* wurtzite gallium phosphide, uniaxially strained by +1% along [11-20], zero transverse strain: DFT (PBEsol) (remark: doubtful) static permittivity 12.4; vs measured: unstrained GaP (zincblende, F-43m): static permittivity = 11.1 (298 K)